First-principles data

Formula  Symmetry  System  Method  Remark  Result
CH$_{3}$CHI* on PhEt-covered Mo(110) (1.7 PhEt nm⁻²)  -  1.75 nm² cell, PhEt: ethylbenzene  rev-vdW-DF2  an adsorbed state may be short-lived; the search may have missed a lower arrangement of the layer  shortest I–Mo bond length between adsorbate and surface 2.80 Å; longest C–H bond in the adsorbed species 1.11 Å; intra-adsorbate C–C bond length 1.51 Å; C–I bond distance in the adsorbate 2.24 Å
aqueous H$_{2}$O$_{2}$–NH$_{3}$ oxidation of the Ge–H bond of Ge(GeH$_{3}$)$_{3}$–H as a molecular model of germanium  -  3 extra explicit H2O, preassociated etchant at 1 mol/L, concerted oxidation  ωB97M-V/SMD//B3LYP-D4  this method missed its lab check; the change with temperature is unreliable; probably too high, as this functional overestimates saddles with a long O-O bond; ωB97M-V's barriers for Ge and SiGe are far above those from measured etch rates  ΔG‡(80 °C, largest rise from reactants or any earlier minimum) 157.2 kJ mol⁻¹; per-bond log10 TST rate (rate in s⁻¹) for 1 M preassociated etchant at T = 80 °C -10.4
ZrCl4 adsorbed on GaN(0001), with H on three in four of the top Ga atoms  -  coverage 0.95 per nm², intact  RPBE-D3//r²SCAN+rVV10  not checked against measurements; the slab has an unscreened polarization field; a bond of the surface opens  adsorption energy (negative if bound) -1.84 eV
gas-phase dissociative electron attachment e⁻ + Zn(dmp)2 → Zn(dmp)⁻ (rearranged) + dmp  -  dmp: 3-dimethylaminopropyl  r²SCAN-D4//ωB97X-D3(BJ)  not checked against measurements  thermochemical onset at 0 K 2.66 eV
gaseous pyrazole  -  -  G0W0@ωB97X-D3(BJ)//ωB97X-D3(BJ)  -  ionisation energy of occupied level 7, counted from the highest, degenerate levels grouped 15.5 eV; ionisation energy of occupied level 8, counted from the highest, degenerate levels grouped 18.3 eV; ionisation energy of occupied level 9, counted from the highest, degenerate levels grouped 19.7 eV
Si(110), with one H on each top Si atom, then modified (added HCl: 0.8 per nm²)  -  recoil ejection of H from the surface, kick along the outward normal to the H atom, which has 1 H-Si bond to the surface and is outermost, 1.25 nm² cell at 0 K  r2SCAN meta-GGA  Bader's method divides the host's own bonds unreliably  mean partial charge from Bader analysis on the silicon attached to it before momentum transfer 1.34 e
entrance-channel complex of the gas-phase Nb(CH$_{3}$)$_{3}$Cl$_{2}$ + OH → Nb(CH$_{2}$)(CH$_{3}$)$_{2}$Cl$_{2}$ + H$_{2}$O abstraction  -  spin doublet  PBE0-D3(BJ)//ωB97X-D3(BJ)  not checked against measurements  H$_{rel}$ (298 K, separated reactants as zero) -58.2 kJ mol⁻¹
HfO2 on In-terminated InAs(001)  -  As atom (bonded to 1 Si at 2.42 Å and 3 In at 2.67 to 2.74 Å; bonded to the added Si; 1.9 Å into the InAs from the interface) at an In dangling bond (backed by two As and one O) with Si in place of the In (charge +1; spin moment 1 μB; 0.1 Å into the InAs from the interface) in a stack  PBEsol ΔSCF on HSE06 geometries  atoms' shifts narrowly missed their lab check; one small model of the interface  initial-state term of ΔE$_{B}$(As 3d) relative to the same atom in the defect-free model 0.18 eV; contribution of final-state screening to the arsenic 3d XPS shift compared with the same atom without the defect -0.02 eV
amorphous oxide of In and Ga in the atomic ratio 2:1  -  In atom (with a share of the trapped electrons; neighbours O at 2.07, 2.19, 2.25, 2.29 and 2.43 Å; nearest metal In at 2.86 Å; 2.15 Å from the defect) at an O vacancy holding one H (charge -1; as H on metal; the missing O was bonded to 3 In and 1 Ga; nearest metals In at 1.9 Å, Ga at 2.1 Å, In at 2.1 Å, In at 2.6 Å and In at 3.3 Å)  HSE06 on r²SCAN geometries  such values missed their lab check, which had only other elements; a learned potential made the glass; the structure isn't a minimum in HSE06; it may ionize in a larger cell; metals trap two of the electrons, and in HSE06 such forms are almost never as stable as charge +1  ¹¹⁵In quadrupole coupling C_Q (eQV_zz/h) -243 MHz; EFG asymmetry parameter η 0.73
Ru  P63/mmc  Al-O pair (Al on Ru's site and interstitial O), 96-site supercell  r2SCAN meta-GGA  not checked against measurements  binding energy E$_{b}$ in the most energetically favorable arrangement identified (positive values indicate attraction) 1.227 eV
breaking of the Si-N bond in a cluster model of SiCN, SiF$_{3}$-NHSi(CH$_{3}$)$_{3}$, on reaction with HF$_{2}$⁻ in the aqueous phase  -  associative pathway, 3 additional explicit waters, etchant concentration 1 mol/L  ωB97M-V/SMD//B3LYP-D4  this method missed its lab check  ΔE$_{el}$(separated reactants → reactant complex) -29.3 kJ mol⁻¹; relative electronic energy of TS1 (Si–F formation and H transfer, separated reactants set to zero) -34.9 kJ mol⁻¹; electronic energy of formation of the first intermediate (adduct) from the isolated reactants -82.5 kJ mol⁻¹; electronic energy of the transition state involving 2 hydrogen transfers (TS2) referenced to the infinitely separated reactants -55.6 kJ mol⁻¹; electronic energy of the addition intermediate Int2 relative to the separated-reactant asymptote -87.4 kJ mol⁻¹; ΔE$_{el}$(TS3, Si–O formation) vs. separated reactants -85.9 kJ mol⁻¹
alpha-alumina  -  C substituting for Al adjacent to La substituting for Al, charge state -1, C1 symmetry  PBEsol at r²SCAN's lattice  -  mean separation of the defect's carbon atom from 2 neighbouring oxygen atoms 1.361 Å
aqueous conversion of [Cu(C2H4NO2)3]⁻ (distorted square pyramidal, doublet, ligand bound by 3 amine N and 2 carboxyl O) to [Cu(C2H4NO2)3(H2O)]⁻ (square pyramidal, doublet, ligand bound by 3 amine N and 1 carboxyl O)  -  balanced by liquid water; ligand, in any protonation state: glycinate  r²SCAN-D4/SMD//B3LYP-D4 with no outer waters  not checked against measurements  standard Gibbs free energy change at 25 °C 15.8 kJ mol⁻¹
Rh(CH2CHCH2) adsorbed on Si-terminated MnP-type RhSi(011) (axes b < a < c) precovered with 6.3 Cl per nm²  -  1.58 nm² cell  rev-vdW-DF2  -  shortest Rh–Si bond length between adsorbate and surface 2.25 Å; minimum Rh(ads)-Rh(surf) bond distance 2.74 Å; longest Rh–C bond in the adsorbed species 2.20 Å; C–H bond distance in the adsorbate 1.09 Å; intra-adsorbate C–C bond length 1.42 Å
InGaZnO$_{4}$ (amorphous, surface OH: 6.9 nm⁻²)  -  band of the O-H stretch of weakly hydrogen-bonded OH bonded to Ga and In (one mode per cell) at the reacting site before the step O-Si(SiCl3)Cl2* + H2O → O-Si(SiCl3)Cl(OH)* + HCl (earlier: Si2Cl6 binds at O-H and loses Cl as HCl; SiCl3 = trichlorosilyl), 1.2 nm² surface cell  r²SCAN+rVV10  not checked against measurements; one small patch, and a learned potential made the glass  IR intensity per cell with the field normal to the surface 53 km/mol
beta-silicon nitride  P6$_{3}$/m  Si-on-N antisite adjacent to Ti substituting for Si, charge 0, spin 1/2, on the N site with 3 Si at a mean 1.73 Å, about Cs symmetry, nucleus: Si with 3 N at 1.85 to 1.99 Å, part of the defect, 2.64 Å from the atom with the most spin  r²SCAN on HSE06 geometries  -  Voronoi spin population of the atom 0.014 electrons
tetragonal molybdenum disilicide  I4/mmm  diffusion of interstitial S  r2SCAN meta-GGA  not checked against measurements  E$_{m}$ (3D diffusion, without ZPE) 1.22 eV; migration energy for three-dimensional diffusion including zero-point energy 1.18 eV
H/Ge(100)-(2×1) with H-Ge-Ge-H dimers  -  etch step (*Ge)2GeH2 + H(g) → (*Ge)GeH3 + *Ge• (H• breaking the Ge-Ge back bond; once the site has reacted with 1 H2), cell area 1.28 nm²  r²SCAN+rVV10  its k-points omit Γ, so the gap may be too wide  theoretical E$_{g}$ of the thin slab before reaction, surface states included 1.48 eV; theoretical E$_{g}$ of the thin slab with adsorbed products, surface states included 0.56 eV
bare Al(111)  -  surface Al atom (bonded to 7 Al, and to Cl and Ti of the adsorbate; 0.2 Å above the adsorbate-free surface's top heavy atom) beside the adsorbed product of the step TiCl4 → TiCl3* + Cl*, coverage 0.91 per nm²  r²SCAN on r²SCAN+rVV10 geometries  the product may have lower forms  Bader charge on Al in the ground state 0.43 e; final-state partial charge on Al from Bader analysis, including the charge of the core hole -0.79 e
interstitial H near the interface of SiO2 on the polar faces of GaN  -  1.8 Å into the amorphous SiO2 from interface 1, the Ga face, (0001), of GaN against SiO2, bonded to 1 O at charge +1, bonded to 1 Ga at charge -1  HSE06 hybrid DFT  one site in one model  total spin magnetisation in charge state -1 0.00 μ_B; closest-neighbor bond length of the H atom, to Ga, charge state -1 1.536 Å; IAO atomic charge of H for the defect in charge state -1 -0.08 e
amorphous oxide of Ga and Zn in the atomic ratio 1:1  -  O atom (bonded to 2 Ga and 2 Zn; 3.82 Å from the defect) at interstitial H (charge +1; as a hydroxyl; nearest metals Ga at 2.4 Å, Zn at 2.6 Å, Ga at 2.7 Å, Zn at 2.9 Å and Ga at 3.1 Å)  LAK on r²SCAN geometries  such values missed their lab check; a learned potential made the glass  nuclear quadrupole coupling constant C_Q of ¹⁷O 2.38 MHz
bare monoclinic ZrO2(001)  -  ordered monolayer of the phosphonic acid C12H27O3P (R-PO(OH)2 → RPO3H* + H*, R = dodecyl, H* on a surface anion), 2.48 molecules per nm², 2 per cell  rev-vdW-DF2  this kind of calculation missed its lab check; such changes were mostly too negative; the surface may rebuild to a lower form; protons moved, so the layer isn't quite the equation's product; includes a rearrangement of the surface  Φ$_{coated}$ − Φ$_{uncoated}$ (step in E$_{vac}$ at zero band bending) -1.73 eV
tetragonal germanium dioxide  -  Ru substituting for Ge, charge +1, spin 3/2, about D2h symmetry, nucleus: Ge with 6 O at 1.85 to 1.91 Å, 2.93 Å from the atom with the most spin, mean of 2 alike  PBEsol on HSE06 geometries  not a gapped ground state in this method  nuclear quadrupole coupling constant C$_{Q}$ of ⁷³Ge 12.8 MHz; Voronoi spin population of the atom 0.014 electrons
w-aluminum nitride  -  Ge substituting for Al adjacent to Hf substituting for Al, charge -1, spin 1/2, about Cs symmetry, nucleus: Al with 4 N at 1.88 to 1.90 Å, 5.3 Å from the atom with the most spin, mean of 2 alike  DD-PBE0 on HSE06 geometries  the isotropic part lacks core polarization  ²⁷Al Fermi contact coupling A$_{iso}$ 10.1 MHz; axial part b of the aluminum-27 hyperfine interaction (A∥ = A$_{iso}$ + 2b) 0.73 MHz
amorphous oxide of In and Zn in the atomic ratio 1:2  -  O atom (bonded to 3 In and 1 Zn; 3.41 Å from the defect) at an O vacancy holding one H (charge +1; as H on metal; the missing O was bonded to 4 Zn; nearest metals Zn at 1.9 Å, Zn at 1.9 Å, Zn at 2.0 Å, Zn at 2.5 Å and Zn at 3.5 Å)  r2SCAN meta-GGA  such values missed their lab check; a learned potential made the glass; the sign means little, as η is near 1  nuclear quadrupole coupling constant C_Q of ¹⁷O -1.74 MHz; EFG asymmetry parameter η 0.91
pristine Pd(111)  -  ordered monolayer of the carboxylic acid C5H10O2 (R-COOH → RCOO* + ½ H2, R = butyl)  optB88-vdW on rev-vdW-DF2 geometries  this kind of calculation missed its lab check; r2SCAN+rVV10's magnetism here may be an artefact  packing density with the lowest energy per molecule among 3.81, 4.36 and 5.09 4.36 molecules/nm²
ordered Hf$_{0.5}$Zr$_{0.5}$O$_{2}$  Pc  W substituting for Hf, polar orthorhombic phase, Hf and Zr in alternate (001) planes, charge -2, spin 1, about C1 symmetry, nucleus: W with 6 O at 2.07 to 2.28 Å and 1 Zr at 2.87 Å, part of the defect and with the most spin  PBEsol on HSE06 geometries  this charge is never the stable one  Voronoi spin population of the atom 1.391 electrons
oxygen vacancy with an added nitrogen atom near the interface of HfO$_{2}$ deposited on GaN(0001)  -  0.8 Å deep in a-HfO$_{2}$ on Ga-face GaN (0001), interface 1  r2SCAN meta-GGA  one site in one model; not checked against measurements  energy required to remove the N atom to a free neutral atom at fixed defect charge -1 8.24 eV
α-quartz SiO2(0001) with 9.7 geminal silanols per nm²  -  etch step (*O)SiF3 + SF4(g) → *OSF3 + SiF4(g) (SF4 breaking the last Si-O back bond; once the site has reacted with 1 HF), 1.44 nm² cell  transition-state theory on HSE06-D3(BJ)//r²SCAN+rVV10  r2SCAN+rVV10 missed its lab check on barriers; the saddle may be that of another motion; this method's largest rise lies between other states  decimal logarithm of the rate constant for barrier crossing from an intermediate, k in s⁻¹, 25 °C -13.9; decimal logarithm of the rate constant for barrier crossing from an intermediate, k in s⁻¹, 250 °C -2.2
monoclinic hafnium oxide  -  vacancy on the O sublattice adjacent to interstitial H, 3-fold Hf-coordinated O site, mean distance 2.08 Å, total magnetic moment 1 μB for q = +2 and 0 μB for q = +1, metastable configuration for q = +1  HSE06 hybrid DFT  one charge is never the lowest (negative U); the pair isn't bound at some charges; such values missed their lab check  energy released on relaxing charge state +2 from the equilibrium geometry of charge state +1 to its own 1.08 eV; Huang–Rhys S of the final charge state +2 after a vertical transition at the geometry of charge state +1 36; effective vibrational energy ħΩ of the charge +2 state along the +2/+1 configuration coordinate 25 meV; energy released on relaxing charge state +1 from the equilibrium geometry of charge state +2 to its own 1.00 eV; Huang–Rhys S of the final charge state +1 after a vertical transition at the geometry of charge state +2 34; effective vibrational energy ħΩ of the charge +1 state along the +2/+1 configuration coordinate 23 meV
gaseous AsI2  -  name: arsenic diiodide  binary-encounter-Bethe (BEB) theory on G0W0 levels//ωB97X-D3(BJ)  this method missed its lab check  maximum total electron ionization cross section σ$_{max}$ 15.7 Å²
gaseous Mn(OH)(hfac)  -  name: (hexafluoroacetylacetonato)(hydroxo)manganese  PBE0-D3(BJ)//ωB97X-D3(BJ)  not checked against measurements  ionisation energy (vertical) 9.43 eV; adiabatic ionization energy 8.52 eV; EA_v 1.59 eV; adiabatic electron affinity (EA_a) 2.08 eV; vertical detachment energy of the anion 2.55 eV